Simulation summary

Task: estimate the DFT-r2SCAN result for the (211) surface of LiTa3O3 [Pm-3m].
Answer: surface energy per unit area 1.24 J/m^2

Task: estimate the r2SCAN+rVV10 result for a (111̄) slab of Ag₃Al₅S₉ [Cc, monoclinic].
Answer: surface energy per unit area 0.70 J/m^2

Task: estimate the DFT-r2SCAN result for a (110) slab of SrGa₂SeS₃ [Fddd, orthorhombic] (another cut of the same face).
Answer: surface energy per unit area 0.58 J/m^2

Task: estimate the DFT-r2SCAN result for the (210) surface of MgAlO(BO3) [Pnma].
Answer: surface energy per unit area 0.94 J/m^2

Task: estimate the DFT-r2SCAN result for a (310) slab of HfZr₂Ni₂ [P4/mbm, tetragonal] (NM calculation).
Answer: surface energy per unit area 1.96 J/m^2

Q: What does DFT-r2SCAN give for a (21̄1̄3) slab of MgZnSi₂O₆ [R3, rhombohedral]?
A: The surface energy per unit area is 1.28 J/m^2.

Q: What does DFT-r2SCAN give for a (111̄) slab of La₅Al₃Ti₃O₁₈ [C2/m, monoclinic]?
A: The surface energy per unit area is 1.27 J/m^2.

Task: estimate the DFT-r2SCAN result for a (010) slab of Sr₄NiOsO₈ [Cmmm, orthorhombic].
Answer: surface energy per unit area 0.76 J/m^2

Task: estimate the DFT-r2SCAN result for a (211) slab of CoOs₃Si₄ [Im3̄m, cubic].
Answer: surface energy per unit area 1.63 J/m^2

Task: estimate the r2SCAN+U result for a (111) slab of MgMo₂O₄ [Fd3̄m, cubic].
Answer: surface energy per unit area 1.84 J/m^2

Q: What does DFT-r2SCAN give for a (101̄0) slab of HoScOs₄ [P6₃mc, hexagonal]?
A: The surface energy per unit area is 2.47 J/m^2.

Q: What does DFT-r2SCAN give for a (111) slab of pyrochlore samarium zirconate?
A: The surface energy per unit area is 1.08 J/m^2.

Task: estimate the DFT-r2SCAN result for a (001) slab of Ir₆Pd₂B₈Br₃ [P1̄, triclinic].
Answer: surface energy per unit area 0.02 J/m^2

Q: What does DFT-r2SCAN give for a (114) slab of TiW₃ [Immm, orthorhombic]?
A: The surface energy per unit area is 3.40 J/m^2.

Q: What does r2SCAN+rVV10 give for the (10-11) surface of SnGe3Te4 [R3m]?
A: The surface energy per unit area is 0.35 J/m^2.

Task: estimate the DFT-r2SCAN result for a (101̄2) slab of ScReC₂ [P6₃/mmc, hexagonal].
Answer: surface energy per unit area 2.35 J/m^2

Q: What does DFT-r2SCAN give for the (100) surface of Be8Ge8BiP15 [P1] (remark: may be polar)?
A: The surface energy per unit area is 0.98 J/m^2.

Task: estimate the DFT-r2SCAN result for a (110) slab of AcNiC₂ [Pmc2₁, orthorhombic] (NM calculation).
Answer: surface energy per unit area 0.96 J/m^2

Task: estimate the DFT-PBEsol result for a (001) slab of ZrZn₂Al [P4/mmm, tetragonal].
Answer: surface energy per unit area 1.79 J/m^2

Task: estimate the DFT-r2SCAN result for a (112̄1) slab of β-divanadium nitride.
Answer: surface energy per unit area 2.44 J/m^2

Q: What does DFT-r2SCAN give for the (321) surface of Zr2Ir [I4/mcm]?
A: The surface energy per unit area is 1.99 J/m^2.

Task: estimate the DFT-r2SCAN result for the (210) surface of Mg2TeS [Pnma].
Answer: surface energy per unit area 0.39 J/m^2

Task: estimate the r2SCAN+rVV10 result for a (011̄2) slab of rhombohedral BiAlO₃ [R3c, rhombohedral].
Answer: surface energy per unit area 1.11 J/m^2

Q: What does r2SCAN+D4 give for a (101̄8) slab of Ga₂SiS₂ [P3̄m1, trigonal] (remark: may be polar)?
A: The surface energy per unit area is 0.78 J/m^2.